MnFe2Pt in I4/mmm, Cu substituting for Fe, 1 in 18 by DFT-r2SCAN (remark: not the ground state) → DOS near E_F (about ±0.4 eV) 0.681 states/eV per atom, spin polarization ratio near the Fermi energy -48.60 %, net μ_spin per cell 86.98 μ_B, highest spin magnetic moment among all atomic sites 3.797 μ_B
Ta11Nb in C2/m, neutral Ta vacancy (V_{Ta}) (site 3 of 5), 36 atoms/cell by r2SCAN+SOC → DOS near E_F (about ±0.4 eV) 1.258 states/eV per atom
MgLa6Sn in P4/mmm by DFT-HSE06 → DOS near E_F (about ±0.4 eV) 0.919 states/eV per atom
SrLa3Rh8 in R3m, neutral Rh vacancy (V_{Rh}) (site 1 of 4), 36 atoms/cell by r2SCAN+SOC → DOS near E_F (about ±0.4 eV) 0.705 states/eV per atom
PtVMoSe6, neutral Se vacancy (Vac_{Se}) (next to 2 Mo and 1 Pt) in a sheet, 27 atoms/cell by MS-PBEl → DOS near E_F (about ±0.4 eV) 0.431 states/eV per atom
Ti4MoC4 in I4/m by AM05 → DOS near E_F (about ±0.4 eV) 0.458 states/eV per atom
ordered PtS0.25SeTe0.75 in Pm by DFT (LDA) → DOS near E_F (about ±0.4 eV) 0.340 states/eV per atom
W2Mo in Cmmm, neutral W vacancy (V_{W}) (next to 4 Mo and 4 W), 24 atoms/cell by DFT-r2SCAN → DOS near E_F (about ±0.4 eV) 0.557 states/eV per atom
ScMoB2 in Amm2, neutral Sc on the Mo site (Sc_{Mo}), 28 atoms/cell by HSE12+SOC → DOS near E_F (about ±0.4 eV) 0.217 states/eV per atom
Pd8SbP2 in C2/m, Ag incorporated on the Pd sublattice (Ag_{Pd}) (site 3 of 3), 12.5% Ag doping by optB88-vdW → DOS near E_F (about ±0.4 eV) 0.393 states/eV per atom
Ba8ZnGa2 in C2/m by DFT-HSE06 → DOS near E_F (about ±0.4 eV) 0.760 states/eV per atom
Ga3NPSb in C2, Te incorporated on the Sb sublattice (Te_{Sb}), on 1 of 5 sublattice sites by DFT-HSE06 → DOS near E_F (about ±0.4 eV) 0.109 states/eV per atom
Rh4LiSn7 in C2/m, near configuration by DFT-r2SCAN → DOS near E_F (about ±0.4 eV) 0.431 states/eV per atom
TiVAl2 in I4/mmm, neutral Al vacancy (Vac_{Al}), 36 atoms/cell by DFT-r2SCAN → DOS near E_F (about ±0.4 eV) 0.689 states/eV per atom
Ca4Bi2Sb in I-42d by DFT-HSE06 → DOS near E_F (about ±0.4 eV) 0.510 states/eV per atom
Pt2CuAl2 in P4/mbm by DFT-r2SCAN → DOS near E_F (about ±0.4 eV) 0.227 states/eV per atom